Computed values

HSE06 run on O interstitial in the interfacial region of Al₂O₃ on Ga-terminated (001) GaAs, 1.0 Å into the amorphous Al2O3 from interface 2, the lower cation-terminated (001) face of GaAs against Al2O3, bonded to 1 Al + 2 Ga at charge +2, bonded to 1 Al + 2 Ga at charge -2 (remark: one site in one model; includes a wider rearrangement of the stack; the defect moves or rebonds away from this site; not converged with the cell's size; its depth differs with its charge; this method missed its lab check) finished: E(+2/0) − E_V, with E_V of GaAs = 0.09 eV, thermodynamic transition level (+2/0), energy below the conduction band edge of GaAs = 1.16 eV, (+2/0) charge transition level above the a-Al₂O₃ VBM = 2.85 eV, E_c − E(+2/0), amorphous Al₂O₃ = 2.59 eV